Computed values

[DD-RSH-CAM] B1 MgO, Fe_i (remark: a lower state may be missing; this method missed its lab check on levels): ZPL (h⁺ capture at q = +1) = 5.62 eV, Franck–Condon shift for hole capture at charge +1 = 1.65 eV, average phonon energy ⟨ħω⟩ for hole trapping at a defect of charge +1 = 62 meV, lower limit on the Huang–Rhys factor for hole capture by a center of charge +1 = 26.5, classical barrier for nonradiative hole capture in charge state +1 = 2.39 eV, peak emission energy Eem for hole capture at charge +1 (if radiative) = 3.97 eV
[DFT-HSE06] 3R-MoS2, Si_Mo: no-phonon line energy for electron trapping by the defect in charge state -1 = 0.74 eV, relaxation energy E_rel (electron capture, initial charge -1) = 0.07 eV, emission maximum assuming radiative electron capture by a center of charge -1 = 0.67 eV, emission FWHM at 300 K for electron capture in charge state -1 = 0.14 eV
[DD-RSH-CAM] ferroelectric LiNbO3 (R3c), Ti on Li's site (remark: this method missed its lab check on levels): ZPL (h⁺ capture at q = +2) = 4.21 eV, Franck–Condon shift for hole capture at charge +2 = 1.27 eV, average phonon energy ⟨ħω⟩ for hole trapping at a defect of charge +2 = 79 meV, lower limit on the Huang–Rhys factor for hole capture by a center of charge +2 = 16.2, classical barrier for nonradiative hole capture in charge state +2 = 1.69 eV, peak emission energy Eem for hole capture at charge +2 (if radiative) = 2.94 eV
[DFT-HSE06] h-BN (P63/mmc), Fe on B's site (remark: this method missed its lab check on levels): ZPL (h⁺ capture at q = -1) = 3.68 eV, Franck–Condon shift for hole capture at charge -1 = 0.43 eV, average phonon energy ⟨ħω⟩ for hole trapping at a defect of charge -1 = 124 meV, classical barrier for nonradiative hole capture in charge state -1 = 6.10 eV, peak emission energy Eem for hole capture at charge -1 (if radiative) = 3.25 eV, luminescence band width at 300 K for capture of a hole by the defect with charge -1 = 0.55 eV
[r2SCAN with HSE06 band edges] B-Ta2O5, Ir_Ta: no-phonon line energy for electron trapping by the defect in charge state 0 = 2.42 eV, relaxation energy E_rel (electron capture, initial charge 0) = 0.77 eV, average phonon energy for electron capture in charge state 0 = 79 meV, lower bound on the Huang–Rhys factor S for electron capture in charge state 0 = 9.7, classical activation energy for non-radiative electron capture by a centre of charge 0 = 0.88 eV, emission FWHM at 300 K for electron capture in charge state 0 = 0.61 eV
[r2SCAN+rVV10 with HSE06 band edges] zincblende AlSb, Zn_i (remark: a lower state may be missing): no-phonon line energy for electron trapping by the defect in charge state +1 = 1.15 eV, relaxation energy E_rel (electron capture, initial charge +1) = 0.09 eV, emission FWHM at 300 K for electron capture in charge state +1 = 0.16 eV
[r2SCAN with HSE06 band edges] m-HfO2, Ni_Hf (remark: this method missed its lab check on levels): no-phonon line energy for electron trapping by the defect in charge state -1 = 3.86 eV, relaxation energy E_rel (electron capture, initial charge -1) = 1.07 eV, average phonon energy for electron capture in charge state -1 = 69 meV, lower bound on the Huang–Rhys factor S for electron capture in charge state -1 = 15.4, classical activation energy for non-radiative electron capture by a centre of charge -1 = 1.82 eV, emission FWHM at 300 K for electron capture in charge state -1 = 0.69 eV
[r2SCAN with HSE06 band edges] monoclinic ZrO2, vanadium substituting for Zr (remark: this method missed its lab check on levels): ZPL (h⁺ capture at q = -1) = 2.76 eV, Franck–Condon shift for hole capture at charge -1 = 0.84 eV, average phonon energy ⟨ħω⟩ for hole trapping at a defect of charge -1 = 68 meV, lower limit on the Huang–Rhys factor for hole capture by a center of charge -1 = 12.4, classical barrier for nonradiative hole capture in charge state -1 = 1.08 eV, luminescence band width at 300 K for capture of a hole by the defect with charge -1 = 0.61 eV
[DD-RSH-CAM] α-AlF3, Mo_Al: no-phonon line energy for electron trapping by the defect in charge state +1 = 8.38 eV, relaxation energy E_rel (electron capture, initial charge +1) = 1.59 eV, average phonon energy for electron capture in charge state +1 = 95 meV, lower bound on the Huang–Rhys factor S for electron capture in charge state +1 = 16.8, classical activation energy for non-radiative electron capture by a centre of charge +1 = 7.23 eV, emission maximum assuming radiative electron capture by a center of charge +1 = 6.79 eV
[DD-RSH-CAM] ordered Hf0.5Zr0.5O2 (No. 4), Ta_Zr, alloy with an ordered atomic arrangement (remark: this method missed its lab check on levels): ZPL (h⁺ capture at q = 0) = 5.27 eV, Franck–Condon shift for hole capture at charge 0 = 1.00 eV, average phonon energy ⟨ħω⟩ for hole trapping at a defect of charge 0 = 79 meV, lower limit on the Huang–Rhys factor for hole capture by a center of charge 0 = 12.6, classical barrier for nonradiative hole capture in charge state 0 = 4.57 eV, peak emission energy Eem for hole capture at charge 0 (if radiative) = 4.27 eV
[DD-RSH-CAM] 2H-WS2, K_W (remark: not converged with the cell's size; a lower state may be missing): ZPL (h⁺ capture at q = -2) = 0.82 eV, Franck–Condon shift for hole capture at charge -2 = 0.06 eV, peak emission energy Eem for hole capture at charge -2 (if radiative) = 0.76 eV, luminescence band width at 300 K for capture of a hole by the defect with charge -2 = 0.13 eV
[r2SCAN with HSE06 band edges] alpha-Ga2O3 (No. 167), As_O (remark: this method missed its lab check on levels): ZPL (h⁺ capture at q = -1) = 3.34 eV, Franck–Condon shift for hole capture at charge -1 = 0.89 eV, average phonon energy ⟨ħω⟩ for hole trapping at a defect of charge -1 = 62 meV, lower limit on the Huang–Rhys factor for hole capture by a center of charge -1 = 14.4, classical barrier for nonradiative hole capture in charge state -1 = 1.67 eV, luminescence band width at 300 K for capture of a hole by the defect with charge -1 = 0.61 eV
[DFT-HSE06] rutile SnO2, K_Sn: ZPL (h⁺ capture at q = -2) = 1.47 eV, Franck–Condon shift for hole capture at charge -2 = 0.90 eV, average phonon energy ⟨ħω⟩ for hole trapping at a defect of charge -2 = 33 meV, lower limit on the Huang–Rhys factor for hole capture by a center of charge -2 = 27.3, classical barrier for nonradiative hole capture in charge state -2 = 0.09 eV, peak emission energy Eem for hole capture at charge -2 (if radiative) = 0.57 eV
[DD-RSH-CAM] zincblende AlAs, Nb_Al: no-phonon line energy for electron trapping by the defect in charge state +1 = 1.54 eV, relaxation energy E_rel (electron capture, initial charge +1) = 0.16 eV, average phonon energy for electron capture in charge state +1 = 39 meV, lower bound on the Huang–Rhys factor S for electron capture in charge state +1 = 4.2, classical activation energy for non-radiative electron capture by a centre of charge +1 = 2.90 eV, emission maximum assuming radiative electron capture by a center of charge +1 = 1.38 eV
[r2SCAN with HSE06 band edges + a polaron self-interaction correction] Ga1 In1 O4 Zn1 (No. 160), Nb_Ga: ZPL (h⁺ capture at q = +1) = 2.81 eV, Franck–Condon shift for hole capture at charge +1 = 0.86 eV, average phonon energy ⟨ħω⟩ for hole trapping at a defect of charge +1 = 78 meV, lower limit on the Huang–Rhys factor for hole capture by a center of charge +1 = 11.1, classical barrier for nonradiative hole capture in charge state +1 = 1.10 eV, luminescence band width at 300 K for capture of a hole by the defect with charge +1 = 0.64 eV
[r2SCAN+rVV10 with HSE06 band edges] 2H-WSe2 (No. 194), Ge_W: ZPL (h⁺ capture at q = -2) = 0.92 eV, Franck–Condon shift for hole capture at charge -2 = 0.11 eV, average phonon energy ⟨ħω⟩ for hole trapping at a defect of charge -2 = 11 meV, lower limit on the Huang–Rhys factor for hole capture by a center of charge -2 = 9.7, classical barrier for nonradiative hole capture in charge state -2 = 1.54 eV, luminescence band width at 300 K for capture of a hole by the defect with charge -2 = 0.18 eV
[DFT-HSE06] wurtzite CdSe (No. 186), Sb_Se (remark: not checked against measurements): no-phonon line energy for electron trapping by the defect in charge state 0 = 0.67 eV, relaxation energy E_rel (electron capture, initial charge 0) = 0.36 eV, average phonon energy for electron capture in charge state 0 = 18 meV, lower bound on the Huang–Rhys factor S for electron capture in charge state 0 = 20.3, classical activation energy for non-radiative electron capture by a centre of charge 0 = 0.07 eV
[r2SCAN with HSE06 band edges] w-AlN, P_Al: ZPL (h⁺ capture at q = -2) = 4.67 eV, Franck–Condon shift for hole capture at charge -2 = 0.85 eV, average phonon energy ⟨ħω⟩ for hole trapping at a defect of charge -2 = 70 meV, lower limit on the Huang–Rhys factor for hole capture by a center of charge -2 = 12.1, classical barrier for nonradiative hole capture in charge state -2 = 4.31 eV, luminescence band width at 300 K for capture of a hole by the defect with charge -2 = 0.61 eV
[r2SCAN with HSE06 band edges] B4 C1 (No. 8), Ti_i (remark: a lower state may be missing): ZPL (h⁺ capture at q = 0) = 2.09 eV, Franck–Condon shift for hole capture at charge 0 = 0.75 eV, average phonon energy ⟨ħω⟩ for hole trapping at a defect of charge 0 = 56 meV, luminescence band width at 300 K for capture of a hole by the defect with charge 0 = 0.54 eV
[DD-RSH-CAM] anatase (TiO2), Fe_Ti (remark: a charge may not be stable; this method missed its lab check on levels): no-phonon line energy for electron trapping by the defect in charge state 0 = 3.12 eV, relaxation energy E_rel (electron capture, initial charge 0) = 1.48 eV, average phonon energy for electron capture in charge state 0 = 61 meV, lower bound on the Huang–Rhys factor S for electron capture in charge state 0 = 24.4, classical activation energy for non-radiative electron capture by a centre of charge 0 = 0.46 eV, emission maximum assuming radiative electron capture by a center of charge 0 = 1.64 eV
[DFT-HSE06] wurtzite GaN (No. 186), Cr_i (remark: a lower state may be missing; this method missed its lab check on levels): no-phonon line energy for electron trapping by the defect in charge state +3 = 1.85 eV, relaxation energy E_rel (electron capture, initial charge +3) = 0.76 eV, average phonon energy for electron capture in charge state +3 = 73 meV, lower bound on the Huang–Rhys factor S for electron capture in charge state +3 = 10.5, classical activation energy for non-radiative electron capture by a centre of charge +3 = 0.39 eV, emission maximum assuming radiative electron capture by a center of charge +3 = 1.09 eV
[DFT-HSE06] diamond cubic Si, Ta_Si: ZPL (h⁺ capture at q = -1) = 0.83 eV, Franck–Condon shift for hole capture at charge -1 = 0.09 eV, average phonon energy ⟨ħω⟩ for hole trapping at a defect of charge -1 = 37 meV, lower limit on the Huang–Rhys factor for hole capture by a center of charge -1 = 2.3, classical barrier for nonradiative hole capture in charge state -1 = 1.59 eV, peak emission energy Eem for hole capture at charge -1 (if radiative) = 0.74 eV
[DFT-HSE06] Cu2 O1 (No. 224), Sb_Cu: no-phonon line energy for electron trapping by the defect in charge state +1 = 1.41 eV, relaxation energy E_rel (electron capture, initial charge +1) = 0.11 eV, average phonon energy for electron capture in charge state +1 = 52 meV, classical activation energy for non-radiative electron capture by a centre of charge +1 = 3.68 eV, emission maximum assuming radiative electron capture by a center of charge +1 = 1.30 eV, emission FWHM at 300 K for electron capture in charge state +1 = 0.21 eV
[DFT-HSE06] wurtzite CdS (No. 186), Cu_Cd (remark: a charge may not be stable; a lower state may be missing; this method missed its lab check on levels): no-phonon line energy for electron trapping by the defect in charge state 0 = 1.20 eV, relaxation energy E_rel (electron capture, initial charge 0) = 0.27 eV, average phonon energy for electron capture in charge state 0 = 28 meV, lower bound on the Huang–Rhys factor S for electron capture in charge state 0 = 9.5, classical activation energy for non-radiative electron capture by a centre of charge 0 = 0.81 eV, emission maximum assuming radiative electron capture by a center of charge 0 = 0.93 eV
[r2SCAN+rVV10 with HSE06 band edges] α-As2Te3 (C2/m), interstitial Ru (remark: a lower state may be missing; this method missed its lab check on levels): no-phonon line energy for electron trapping by the defect in charge state +1 = 0.51 eV
[DFT-HSE06] orthorhombic GeSe, Ga_Ge (remark: a charge may not be stable; not checked against measurements): no-phonon line energy for electron trapping by the defect in charge state 0 = 0.90 eV, relaxation energy E_rel (electron capture, initial charge 0) = 0.38 eV, average phonon energy for electron capture in charge state 0 = 20 meV, lower bound on the Huang–Rhys factor S for electron capture in charge state 0 = 18.4, classical activation energy for non-radiative electron capture by a centre of charge 0 = 0.18 eV, emission maximum assuming radiative electron capture by a center of charge 0 = 0.53 eV
[DD-RSH-CAM] zincblende Ge0.5Si0.5 (No. 216), N_i (remark: a lower state may be missing; this method missed its lab check on levels): ZPL (h⁺ capture at q = -1) = 0.59 eV, Franck–Condon shift for hole capture at charge -1 = 0.27 eV, average phonon energy ⟨ħω⟩ for hole trapping at a defect of charge -1 = 34 meV, lower limit on the Huang–Rhys factor for hole capture by a center of charge -1 = 7.8, classical barrier for nonradiative hole capture in charge state -1 = 0.10 eV, peak emission energy Eem for hole capture at charge -1 (if radiative) = 0.33 eV
[DFT-HSE06] ferroelectric LiTaO3 (No. 161), W_i (remark: a lower state may be missing; an unsure finite-size correction; the guest may have taken a host atom's site; this method missed its lab check on levels): ZPL (h⁺ capture at q = +5) = 3.08 eV, Franck–Condon shift for hole capture at charge +5 = 1.22 eV, average phonon energy ⟨ħω⟩ for hole trapping at a defect of charge +5 = 76 meV, lower limit on the Huang–Rhys factor for hole capture by a center of charge +5 = 16.0, classical barrier for nonradiative hole capture in charge state +5 = 0.70 eV, peak emission energy Eem for hole capture at charge +5 (if radiative) = 1.86 eV
[r2SCAN with HSE06 band edges] cubic diamond (C), Co_i (remark: a lower state may be missing): ZPL (h⁺ capture at q = -1) = 3.06 eV, Franck–Condon shift for hole capture at charge -1 = 0.30 eV, average phonon energy ⟨ħω⟩ for hole trapping at a defect of charge -1 = 72 meV, classical barrier for nonradiative hole capture in charge state -1 = 6.29 eV, luminescence band width at 300 K for capture of a hole by the defect with charge -1 = 0.37 eV
[r2SCAN with HSE06 band edges] ordered Ge0.25Si0.75 (No. 115), Pt_Ge, alloy with an ordered atomic arrangement (remark: this method missed its lab check on levels): no-phonon line energy for electron trapping by the defect in charge state +1 = 0.67 eV, relaxation energy E_rel (electron capture, initial charge +1) = 0.14 eV, average phonon energy for electron capture in charge state +1 = 32 meV, lower bound on the Huang–Rhys factor S for electron capture in charge state +1 = 4.3, classical activation energy for non-radiative electron capture by a centre of charge +1 = 0.52 eV, emission FWHM at 300 K for electron capture in charge state +1 = 0.21 eV
[DD-RSH-CAM] diamond-cubic Ge (Fd-3m), interstitial Zn (remark: an unsure finite-size correction; a lower state may be missing; this method missed its lab check on levels): ZPL (h⁺ capture at q = 0) = 0.43 eV, Franck–Condon shift for hole capture at charge 0 = 0.04 eV, peak emission energy Eem for hole capture at charge 0 (if radiative) = 0.39 eV, luminescence band width at 300 K for capture of a hole by the defect with charge 0 = 0.11 eV
[DFT-HSE06] zincblende InP, Ti_i (remark: a lower state may be missing; this method missed its lab check on levels): no-phonon line energy for electron trapping by the defect in charge state +3 = 1.01 eV, relaxation energy E_rel (electron capture, initial charge +3) = 0.21 eV, average phonon energy for electron capture in charge state +3 = 34 meV, lower bound on the Huang–Rhys factor S for electron capture in charge state +3 = 6.3, classical activation energy for non-radiative electron capture by a centre of charge +3 = 0.75 eV, emission maximum assuming radiative electron capture by a center of charge +3 = 0.80 eV